Simulation summary

CaZnAl (Imm2) | r2SCAN | plasma frequency 4.02 eV | rms Fermi velocity 6.10 ×10⁵ m/s | resistivity times mean free path 19.9 ×10⁻¹⁶ Ω m² | lowest plasma frequency 3.71 eV | highest plasma frequency 4.44 eV | resistivity times mean free path along best axis 17.5 ×10⁻¹⁶ Ω m²
Ca₃IrZn₂ (Pnma, orthorhombic) | r2SCAN | plasma frequency 2.35 eV | rms Fermi velocity 3.03 ×10⁵ m/s | resistivity times mean free path 29.0 ×10⁻¹⁶ Ω m² | lowest plasma frequency 1.78 eV | highest plasma frequency 3.12 eV | resistivity times mean free path along best axis 18.0 ×10⁻¹⁶ Ω m²
Ir₂Te₃ (R3̄c, rhombohedral) | r2SCAN | plasma frequency 0.54 eV | rms Fermi velocity 2.43 ×10⁵ m/s | resistivity times mean free path 462 ×10⁻¹⁶ Ω m² | lowest plasma frequency 0.53 eV | highest plasma frequency 0.55 eV | resistivity times mean free path along best axis 449 ×10⁻¹⁶ Ω m²
Ca₄In₂N (I4₁/amd, tetragonal) | r2SCAN | plasma frequency 2.55 eV | rms Fermi velocity 4.51 ×10⁵ m/s | resistivity times mean free path 36.6 ×10⁻¹⁶ Ω m² | lowest plasma frequency 1.44 eV | highest plasma frequency 2.95 eV | resistivity times mean free path along best axis 27.0 ×10⁻¹⁶ Ω m²
LaFe₁₀Si₂ (Immm, orthorhombic) | r2SCAN | plasma frequency 3.28 eV | rms Fermi velocity 3.13 ×10⁵ m/s | resistivity times mean free path 17.9 ×10⁻¹⁶ Ω m² | lowest plasma frequency 2.94 eV | highest plasma frequency 3.59 eV | resistivity times mean free path along best axis 15.9 ×10⁻¹⁶ Ω m²
Y₈RhGe₃Te₄ (R3̄m, rhombohedral) | r2SCAN+rVV10 | plasma frequency 1.89 eV | rms Fermi velocity 2.78 ×10⁵ m/s | resistivity times mean free path 40.6 ×10⁻¹⁶ Ω m² | lowest plasma frequency 1.88 eV | highest plasma frequency 1.90 eV | resistivity times mean free path along best axis 39.8 ×10⁻¹⁶ Ω m²
CrNi₂Rh (Pmm2, orthorhombic) | r2SCAN | plasma frequency 3.88 eV | rms Fermi velocity 2.61 ×10⁵ m/s | resistivity times mean free path 9.31 ×10⁻¹⁶ Ω m² | lowest plasma frequency 2.70 eV | highest plasma frequency 4.76 eV | resistivity times mean free path along best axis 6.79 ×10⁻¹⁶ Ω m²
Rh₃Ir₃Pt (R3̄, rhombohedral) | r2SCAN | plasma frequency 6.25 eV | rms Fermi velocity 4.39 ×10⁵ m/s | resistivity times mean free path 6.06 ×10⁻¹⁶ Ω m² | lowest plasma frequency 6.14 eV | highest plasma frequency 6.46 eV | resistivity times mean free path along best axis 5.84 ×10⁻¹⁶ Ω m²